First-principles data

* HfZrRh2 in Cmcm: DFT (r2SCAN) bulk modulus B0 181 GPa
* Mg8In2Ga in C2/m: DFT (r2SCAN) bulk modulus B0 45 GPa
* Ba2BiInTe5 in Cmc21: r2SCAN+rVV10 bulk modulus B0 33 GPa
* PaPt3 in P63/mmc: DFT (r2SCAN) bulk modulus B0 219 GPa